Calculated properties

LDA predicts that the Ni₂Cu₃ (001) surface (space group C2/m, #12) (3.9-Å-thick slab) has a work function of 4.97 eV. r2SCAN+rVV10 predicts that a 2D form of In₃GaTe₄ (space group Pm, #6) (2-layer stack) (remark: doubtful) has an electron affinity of 4.14 eV.